TmPdAl [Pnma], (100) surface, ending in Tm over Al / r²SCAN / perpendicular relaxation of the outermost thulium atoms away from the slab's central plane -0.21 Å
Y2TeSe2 [Immm], Fe on Y's site / r²SCAN+rVV10 with HSE06 band edges / (1+/0) level relative to the valence band maximum 0.11 eV / (1+/0) level's depth below the conduction band minimum 2.03 eV / (0/1−) level relative to the valence band maximum 0.97 eV / (0/1−) level's depth below the conduction band minimum 1.17 eV
rutile GeO2 [P42/mnm, no. 136], germanium–oxygen divacancy / HSE (remark: v_Ge–v_O(+2) can rearrange into a lower defect; the host may rearrange around v_Ge–v_O(+2); a lower state of v_Ge–v_O(+2) may be missing; v_Ge–v_O can rearrange into a lower defect) / total magnetic moment in charge state +2 2 μB
Sb2Se3 [C2/m], Se on Sb's site, site 4i at 0.11 0 0.45 / r²SCAN+rVV10 with HSE06 band edges (remark: further charges may be stable) / (1+/1−) level relative to the valence band maximum 0.30 eV / (1+/1−) level's depth below the conduction band minimum 0.53 eV
ordered Mg0.8Cd0.2S [I-4m2, no. 119], (100) face, terminated by Mg4CdS5 over Mg4CdS5 / r²SCAN / perpendicular relaxation of the outermost cadmium atoms away from the slab's central plane -0.42 Å / perpendicular relaxation of the outermost magnesium atoms away from the slab's central plane -0.36 Å
Mg2GeSiN4 [Pmn21, no. 31], Sb at the Ge position, in the growth regime where the defect forms most readily / r²SCAN with HSE06 band edges / charge-state +1 formation energy (E_F at the VB maximum) 0.14 eV / charge-state 0 formation energy (E_F at the VB maximum) 3.03 eV / charge-state -1 formation energy (E_F at the VB maximum) 6.27 eV
intermetallic Ba6Pd2Ag [P-31m, no. 162], (10-10) face, terminated by a half layer of Ba2Ag over Ba2Pd / r²SCAN / half the trace of the surface stress tensor (tensile positive) 0.1 N/m
ordered Hf0.5Ti0.5As [P63mc, no. 186], (0001) face, terminated by a half layer of As over Ti / r²SCAN / work function φ 4.99 eV
Ag2CdSiTe2Se2 [C2], interstitial H, in the growth that favours it most / r²SCAN+rVV10 with HSE06 band edges / formation energy with the Fermi level at midgap 1.58 eV
NaAgF4 (sodium silver fluoride) [I4/mcm, no. 140], (001) face, terminated by a half layer of Ag over 2 F / r²SCAN / height of occupied surface states above the valence-band maximum (VBM) 0.19 eV / half the trace of the surface stress tensor (tensile positive) -1.1 N/m
FeI2 (iron iodide) [C2/m, no. 12], (001) face, terminated by I over Fe / r²SCAN+U+rVV10 / specific surface energy 0.12 J/m^2
monoclinic HfO2, In at the Hf position complexed with Cu at an interstitial site / HSE (remark: the host may rearrange around In_Hf–Cu_i(-3); some electrons of In_Hf–Cu_i(-3) may be the host's own; a lower state of In_Hf–Cu_i(-3) may be missing) / E_bind (Fermi energy at the conduction band edge, positive means attraction) 0.49 eV
zinc-blende GaAs [F-43m], C on As's site next to a vacancy of As / HSE (remark: v_As can rearrange into a lower defect) / E_bind ((C_As-Vac_As) (q = +2) formed from C_As (q = -1) + Vac_As (q = +3), positive means attraction) 0.95 eV / E_bind ((C_As-Vac_As) (q = 0) formed from C_As (q = -1) + Vac_As (q = +1), positive means attraction) 0.52 eV / E_bind ((C_As-Vac_As) (q = -2) formed from C_As (q = -1) + Vac_As (q = -1), positive means attraction) -0.17 eV
intermetallic MgAl7 [Fm-3m, no. 225], (100) face, terminated by MgAl3 over 4 Al and, on the other side, terminated by 4 Al over MgAl3 / r²SCAN / surface energy γ̄ (mean of top and bottom surfaces) 1.04 J/m^2 / average tensile surface stress (τ_11 + τ_22)/2 1.5 N/m
Ca2VO4Cl [Pbcm, no. 57], antisite Ca on the vanadium sublattice / r²SCAN with HSE06 band edges / (0/2−) level relative to the valence band maximum 2.32 eV / (0/2−) level's depth below the conduction band minimum 2.61 eV / (2−/3−) level relative to the valence band maximum 3.05 eV / (2−/3−) level's depth below the conduction band minimum 1.88 eV
InGaZnO4 (indium gallium zinc oxide) [P2/m, no. 10], indium–oxygen divacancy, ordered alloy / PBE0 / metastable (1+/0) level relative to the valence band maximum 0.78 eV
Ca5Ga2N4 (calcium gallium nitride) [Cmce, no. 64], (100) face, terminated by Ca5Ga2N4 over Ca5Ga2N4 / r²SCAN / half the trace of the surface stress tensor (tensile positive) 1.1 N/m
intermetallic SrLaGa4 [P6/mmm, no. 191], (10-10) face, terminated by a half layer of SrLa over 2 Ga / r²SCAN / work function φ 2.87 eV
BaNiF4 (barium nickel fluoride) [Cmc21, no. 36], interchange of one Ba atom and one Ni atom, charge: 0 / r²SCAN+U (remark: ends as another defect, in which an exchanged atom lies far from the site that it was given) / formation energy of a close antisite pair 2.91 eV
Zr3Ta3N (zirconium tantalum nitride) [Fd-3m, no. 227], (110) face, terminated by a half layer of Ta over 2 Zr / r²SCAN / work function φ 3.55 eV
SrBi2O4 (strontium bismuth oxide) [C2/m, no. 12] / r²SCAN+rVV10 with HSE06 band edges / p-type Fermi-level pinning energy relative to the valence band maximum 1.14 eV
La(CN2)Cl [P21/m, no. 11], S at the Cl position / r²SCAN with HSE06 band edges / zero-phonon line (ZPL) for electron capture at q = 0 3.62 eV / Franck–Condon shift for electron capture at charge 0 0.90 eV / mean phonon energy E_ph for capture of an electron by the 0 charge state 37 meV / lower limit of the Huang-Rhys parameter for electron capture at q = 0 24.4 / classical barrier for nonradiative electron capture in the 0 charge state 2.04 eV / emission maximum assuming radiative electron capture by a center of charge 0 2.71 eV
NdAuSb (neodymium gold antimonide) [P63/mmc, no. 194], (10-10) face, terminated by AuSb over 2 Nd / r²SCAN / specific surface energy 0.97 J/m^2
6H-perovskite Ba3InRu2O9, (10-10) face, terminated by a half layer of Ba2In2 over O / r²SCAN / bulk CBM minus lowest unoccupied surface-state energy 0.41 eV / half the trace of the surface stress tensor (tensile positive) 1.0 N/m
CuAu-type In0.5Ga0.5As, Be at the Ga position complexed with a Ga vacancy defect, ordered alloy / HSE (remark: Be_Ga–v_Ga(-1) can rearrange into a lower defect; Be_Ga–v_Ga can rearrange into a lower defect) / total magnetic moment in charge state -1 1 μB
InCrO3 (indium chromium oxide) [Pnma, no. 62], neutral In vacancy defect, In-rich / r²SCAN+U / formation enthalpy 5.91 eV
ordered Hf0.5Zr0.5O2 [Pc, no. 7], La at the Zr position complexed with Ta at the Hf position, ordered alloy / HSE (remark: the host may rearrange around La_Zr–Ta_Hf(+2); the host may rearrange around La_Zr(+2)) / E_bind (Fermi level at the host's own trapped hole's level, positive means attraction) -0.07 eV
alpha-PbO2-type MgF2, S at the F position / HSE (remark: further charges may be stable) / (3+/1+) level relative to the valence band maximum 2.48 eV / (3+/1+) level's depth below the conduction band minimum 7.18 eV / (1+/0) level relative to the valence band maximum 3.87 eV / (1+/0) level's depth below the conduction band minimum 5.79 eV / (0/1−) level relative to the valence band maximum 5.71 eV / (0/1−) level's depth below the conduction band minimum 3.95 eV
Nb3AsTe3 [P63/m, no. 176], (10-10) face, terminated by Te over Nb / r²SCAN / perpendicular relaxation of the outermost tellurium atoms away from the slab's central plane 0.16 Å
ordered Ba0.75Sr0.25O [Cmmm, no. 65], F at the O position, 4i, frac. coords. 0 0.26 0, growth conditions minimizing the defect's E_form / r²SCAN with HSE06 band edges (remark: further charges may be stable) / formation energy with the Fermi level at midgap -1.31 eV
intermetallic FeIr3 [Pm-3m, no. 221], neutral Fe vacancy defect, Fe-rich / r²SCAN / unrelaxed E_form 2.63 eV / ΔM_net 4.2 μB
tetragonal In2S3, Sn at the In position, 8c site at fractional coordinates (0, 0, 0), growth optimized for forming this defect / r²SCAN with HSE06 band edges (remark: further charges may be stable) / charge-state +1 formation energy (E_F at the VB maximum) -1.28 eV / charge-state -1 formation energy (E_F at the VB maximum) 2.76 eV